Calculated properties

In the lab, unstrained GaCuSe2 (chalcopyrite, I-42d) shows a band gap of 1.67 eV. When chalcopyrite GaCuSe₂ (under uniaxial strain of +1% in the [110] direction, other dimensions fixed) is calculated with PBE+rVV10L (remark: doubtful: the gap is so narrow that the bands may be crossed or inverted), the calculated band gap is 0.14 eV.
We ran r2SCAN on a two-dimensional crystal of GaInSSe and found that its calculated band gap is 2.46 eV.